r²SCAN gives Cu$_{6}$Hg$_{3}$As$_{4}$S$_{12}$ (R3) an As 4p orbital occupancy per atom of 2.8, a S 3p orbital occupancy per atom of 4.7 and an occupied S 3p band centre relative to the VBM of -4.24 eV.